First-principles data

Sc₂TeSeH₂ [P6̄m2, #187] | PET-OMat-S (machine-learned potential) | formation energy: -1.08 eV per atom
AuAlO₂ [Pna2₁, #33] | HSE06 | lowest optical phonon at the zone centre (negative if imaginary): 51.61 cm⁻¹